When Co10ScLa (space group No. 47) is calculated with r2SCAN, the μ_0M is 1.09 T and the electron spin polarisation at ε_F is -62 %.

We ran r2SCAN on AuRh2Y3 (space group No. 123) and found that its modulus of rigidity (G) is 32.9 GPa, its Young's modulus (Y) is 89.5 GPa, its Poisson ratio is 0.36, its crystallographic density D_x is 8.82 g/cm^3, its hydrostatic bulk modulus is 107 GPa and its Ranganathan–Ostoja-Starzewski anisotropy index is 0.04.

We ran r2SCAN on Al3AuRh2Zr3 (space group No. 189) and found that its ε′(633 nm) is 1.9 and its absorptive part ε_2 of the complex permittivity for 633 nm light is 25.

We ran r2SCAN+U+rVV10 on CsPb2CrBr8 (space group P-1) and found that its m_e* at 12° from c is 8.1 m_e and its electron effective mass m_e* at 24° to [110] is 19 m_e.

We ran r2SCAN on Pt5Pd4Mo (space group No. 123) and found that its DOS at E_F with SOC is 1.25 per eV per atom.

We ran r2SCAN on Heusler InCu2Tb and found that its average partial charge on terbium by Bader partitioning is 1.43 e, its average partial charge on copper by Bader partitioning is -0.61 e and its average partial charge on indium by Bader partitioning is -0.21 e.

When Zn5Ca2Si (space group No. 63) is calculated with r2SCAN, the average partial charge on calcium by Bader partitioning is 1.38 e, the average partial charge on zinc by Bader partitioning is -0.34 e and the average partial charge on silicon by Bader partitioning is -1.07 e.

We ran r2SCAN on AuCuSc2C (space group No. 123) and found that its average partial charge on scandium by Bader partitioning is 1.68 e, its average partial charge on copper by Bader partitioning is 0.10 e, its average partial charge on gold by Bader partitioning is -1.68 e and its average partial charge on carbon by Bader partitioning is -1.78 e.

We ran HSE06 on Mn3Na2Cl8 (space group No. 166) and found that its theoretical band gap E_g is 4.97 eV.

We ran r2SCAN+rVV10 on BaAl2As2 (space group P21/c) and found that its energy separation between the two highest valence bands is 0.16 eV.

When GaTlK2I4 (space group No. 10) is calculated with r2SCAN+rVV10, the conduction-band effective mass is 0.47 m_e.

When Sn2CoY8 (space group No. 12) is calculated with r2SCAN, the average partial charge on yttrium by Bader partitioning is 0.93 e, the average partial charge on cobalt by Bader partitioning is -2.73 e and the average partial charge on tin by Bader partitioning is -2.34 e.